DFT results

O-deficient orthorhombic Pca2_1 ZrO2 with uncompensated vacancies on 1.56% of the O sites, in-plane lattice fixed to that of the (001)-oriented polar phase under -2% biaxial strain, own lowest-energy orientation, Zr32O63 supercell | DFT-r2SCAN (remark: not checked against measurements) | pseudocubic lattice parameter, shortest axis 4.971 angstrom | intermediate axis length of the pseudocubic unit cell 5.178 angstrom | largest of the three pseudocubic cell lengths 5.300 angstrom
tetragonal (P42/nmc) HfO2 with Mg on 3.12% of the cation sites, compensating vacancies on 1.56% of the O sites and uncompensated vacancies on 1.56% of the O sites, stress-free, one quasi-random Hf31MgO62 cell | DFT (LDA) (remark: not checked against measurements; the tetragonal cell is distorted, and is tetragonal only on average) | pseudocubic lattice parameter, shortest axis 5.000 angstrom | intermediate axis length of the pseudocubic unit cell 5.000 angstrom | largest of the three pseudocubic cell lengths 5.089 angstrom